Calculated properties

formula, symmetry, case, theory, remark, highest Γ-point phonon frequency [cm-1]
Nb3WCo2Ge3, Amm2, -, SevenNet-l3i5 (machine-learned potential), without LO-TO splitting, 284
ordered In0.6Ga0.4P0.8As0.2, I-4m2, -, GFN1-xTB (tight binding), without LO-TO splitting, 354
Sc4S3, Cmmm, -, PET-OMat-S (machine-learned potential), without LO-TO splitting, 360
Cs3Se4Ta, I-42m, -, LDA, without LO-TO splitting, 286
ordered Ca2Sn0.5Ge0.5Se3, C2/m, -, GGA-PBEsol, without LO-TO splitting, 228
Cu4Ir, Immm, -, SevenNet-l3i5 (machine-learned potential), without LO-TO splitting, 229
Au2CoSc3, P4/mmm, -, MACE-MPA-0 (machine-learned potential), without LO-TO splitting, 226
Lu, P63/mmc, "+1.5% uniaxial strain along [11-20], other dimensions held", HSE, without LO-TO splitting, 123
PtNi2CuRu4, P4mm, -, GGA-PBEsol, without LO-TO splitting, 261
C2H6Hg2O6S2, C2/c, at a pressure of 3 GPa, rVV10, without LO-TO splitting, 3109
Hf3Al, Pm-3n, -, PET-OMat-S (machine-learned potential), without LO-TO splitting, 248
montroydite (HgO), Pnma, uniaxial strain ∥ [100]: +1.5%, PET-OMat-S+D3(BJ) (machine-learned potential), without LO-TO splitting, 561
CoNi6W, P4/mmm, -, EAM (force field), without LO-TO splitting, 315
C4H10N2S4, P2_1/c, -, rVV10, without LO-TO splitting, 3276
CsKCdPb, Ama2, -, GGA-PBEsol, without LO-TO splitting, 161
C3H5ClN2S, P2_1/c, -, rVV10, without LO-TO splitting, 3222